DFT results

r²SCAN+rVV10 predicts that amorphous SiO2-Al2O3-B2O3 (21.6 mol% Al2O3 and 13.5 mol% B2O3, balance SiO2) (remark: a learned potential made the glass) has an ε∞ of 2.26 and a static dielectric constant of 4.69.